First-principles data

IrRhSn4 in P4/mmm by r2SCAN -> density 9.959 g/cm³, mean distance to the nearest neighbour 2.751 Å, lattice constant a 4.491 Å, lattice constant c 6.365 Å, mean distance from the Rh site to its 8 nearest neighbours 2.750 Å
Cu2TeBr6 in R-3 by rVV10 -> elastic constant C33 25.91 GPa, elastic constant C44 5.29 GPa, Poisson's ratio (Hill average) 0.325
SrInO6I in P312, on the lattice of RaInO6I by PBEsol -> static dielectric constant 16
Hf2ZrS6 in Cm by AM05 -> computed smallest direct gap 1.106 eV
In4Al4NAs7 in R3m, at 2 GPa by r2SCAN -> change in volume -2.649 %
BeSnPAs in I212121 by PBEsol -> mean electron effective mass 0.30 m_e
Pd2AlSn3 in Pn-3m by r2SCAN -> density 7.779 g/cm³, mean distance to the nearest neighbour 2.744 Å, lattice constant a 6.337 Å, mean distance from Al to its 4 nearest neighbours 2.744 Å, mean distance from Sn to its 4 nearest neighbours 2.744 Å
half-Heusler TiIrAs, at 2 GPa by PET-OMAD-S (machine-learned potential) -> volume 17 Å³/atom
CsK3H3Br in Pmmm by r2SCAN -> mean electron effective mass 0.75 m_e
ordered BeCd0.5Hg0.5S2 in I-4 by r2SCAN -> volume 19 Å³/atom
LiBaP in Cmcm by PBEsol -> volume 25 Å³/atom
Hf2PdIr in Fm-3m, on the lattice of Hf2MnIr by r2SCAN+rVV10 -> density of states within about 0.2 eV of the Fermi level 0.685 states/eV per atom